crystal, symmetry, system, method, remark, result
TiV3, Cmcm, "(001) surface, 8.4 Å film", hybrid DFT (HSE06), -, electron work function 4.62 eV
BiSb₃S₂Te₄, "Pm, monoclinic", -, PET-OMat-S+D3(BJ) (machine-learned potential), without LO-TO splitting, highest optical phonon frequency at Γ 229 cm-1
CoAl6Si2, P31m, "neutral Al-on-Si antisite, 27-atom cell", M06-SX, -, N(E) within ~0.4 eV of E_F 0.177 states/eV per atom
spinel cadmium indium oxide, -, "neutral Znᵢ center, 28-atom cell, chemical potentials of the pure elements", DFT (LDA), doubtful: it includes the strain energy of another functional's geometry, formation energy 1.72 eV
Zn₃Se₂Te, "I-4m2, tetragonal", -, MACE-MPA-0 (machine-learned potential), -, shear modulus (VRH average) 22.45 GPa; Hill-averaged Young's modulus 58.72 GPa; elastic constant C11 87.16 GPa; elastic constant C12 23.03 GPa; elastic constant C13 42.37 GPa; elastic constant C33 68.62 GPa
Ti₅Sn, "Cmmm, orthorhombic", "(100) slab, 8.0 Å thick layer", DFT-PBEsol, -, N(E) within ~0.2 eV of E_F 1.410 states/eV per atom
TlGaF₆, "R-3, rhombohedral", "neutral V(Tl) center, simulation box of 32 atoms", DFT-PBEsol, -, M_tot per cell 3 μB; maximum local spin moment 0.338 μB
Pd2AgZn6, P-62m, -, r2SCAN+SOC, doubtful: it includes the strain energy of another functional's geometry, formation energy -0.23 eV/atom
Co₂Ni₃Cu₂, "I4mm, tetragonal", "neutral V(Co) center (next to 4 Co and 8 Ni), 35-atom cell, chemical potentials of the pure elements", r2SCAN+rVV10, doubtful: it includes the strain energy of another functional's geometry, formation energy 1.91 eV
famatinite (Cu₃SbS₄), -, "In(Sb) center, 1 in every 4 substituted", DFT (r2SCAN), -, N(E) within ~0.4 eV of E_F 0.388 states/eV per atom
MgLaNi₂P₂, "P-3m1, trigonal", -, r2SCAN+rVV10, -, N(E) within ~0.2 eV of E_F 0.462 states/eV per atom
Fe5Pt4Ni7, Pmmm, -, vdW-DF2, -, N(E) within ~0.4 eV of E_F 0.840 states/eV per atom; spin polarization near the Fermi level -51.96 %; maximum local spin moment 2.912 μB